Within r2SCAN, nickel on the rhodium site (next to 4 Rh, 8 Ti and 2 V) in Ti₆VRh₅ (C2/m) (1 in 15) is found to have an average DOS within approximately ±0.4 eV of the Fermi level of 0.842 states/eV per atom. a (001)-oriented RuSeTe surface (P2₁3) (9.2 Å film) was studied in PBEsol, where its calculated bandgap equals 0.38 eV. Within PBEsol, HgSb₂ (P-3m1) is found to have an average DOS within approximately ±0.4 eV of the Fermi level of 0.375 states/eV per atom. Ba₃SrAu₂O (Immm) was studied in MACE-MPA-0 (machine-learned potential), where its E_f equals -1.17 eV/atom. Within r2SCAN, a neutral zirconium vacancy (site 1 of 3) in Zr₅SnSb₂ (C2/c) (32-atom cell) is found to have an average outward displacement of the defect's nearest neighbors of -0.125 Å and a maximum host-atom displacement Δr_max of 0.144 Å. A neutral Se-on-Pb antisite (site 1 of 2) in MgPb4Se5 (C2/m) (30-atom cell, from the pure elements) was studied in SevenNet-0 (machine-learned potential) (remark: doubtful: this method may have relaxed the cell to another structure than the given one), where its energy of formation equals 1.74 eV. Within r2SCAN+D3(BJ), a neutral Se vacancy (site 2 of 3) in Hf2SSe3 (P3m1) (24-atom cell) (remark: doubtful: the moment doesn't fit the electron count, so bands are partly filled on this k-mesh) is found to have a total magnetization of the cell of 1.672 Bohr magnetons and a highest spin moment of any atom of 0.250 Bohr magnetons. A neutral Hf vacancy (site 1 of 2) in Hf2Ta5MoC6 (P1) (28-atom cell, from the pure elements) was studied in PBEsol, where its energy of formation equals 4.88 eV.